Computed values

formula; case; theory; mean bond distance of the stretching bonds [angstrom]
(101)-oriented alpha-cristobalite SiO₂ with 4.9 Q3 Si-OH surface sites per nm²; "band of the Si-O stretch of O bonded to Hf and Si (mixed with the Hf-O stretch of O bonded to Hf and Si; one mode per cell) at the reacting site before the step O-HfI3* + H2S → O-HfI2(SH)* + HI (earlier: HfI4 binds at O-H and loses I as HI), 1.6 nm² surface cell"; rev-vdW-DF2; 1.633